Simulation summary

At the r2SCAN+rVV10 level, the reaction Si-CH3 + H2 → Si-H + CH4 of one molecule with one Si-CH3 bond in Si36N22C28H54 model of a-SiCN:H at 39 at% H (for one 1.87 Å Si–C bond selected for low transition-state energy, attacked Si coordinated by 2 N and 2 C, leaving C by 3 H and 1 Si, at 109°, 110° and 114° to the breaking bond) (remark: not checked against measurements; the glass is a bond-switching model) shows a pre-reaction complex (PRC) formation energy from the free gas molecule and the empty glass host of -0.09 eV.